Crystal  System  Functional  Remark  Result
amorphous SiO2 with 4.1 OH per nm²  reaction O-H* + MoOCl4 → O-MoOCl3* + HCl at a full inhibitor layer of bis(dimethylamino)dimethylsilane (bound by SiMe2(NMe2)2 + H* → SiC4H12N* + C2H7N; 2.1 per nm²), less one molecule per cell,, 1.45 nm² cell  optB88-vdW//r2SCAN+rVV10  not checked against measurements; one patch of a glass that a learned potential made; the adsorbed precursor is ionized, so this holds only at about one per cell; the reference layer relaxed to a lower form; the slab has a lower form  activation barrier from the adsorbed state 1.07 eV
Si(110):H (1 H per top Si)  etch step Cl2(g) → Cl (on a further Si) + Cl (on the site's own Si and its neighbour H), with the surface's Si-H (the named bond) parted (the first reaction of Cl2 near the Si-H end group's bond of (*Si)(*SiH)2SiH), 1.25 nm² surface cell  rev-vdW-DF2//r2SCAN+rVV10  r2SCAN+rVV10 missed its lab check on barriers; a lower path may exist; another bond may react more easily  activation energy from the adsorbed state 0.23 eV; ΔETS vs. isolated reactants 0.00 eV; energy barrier for the reverse reaction 0.50 eV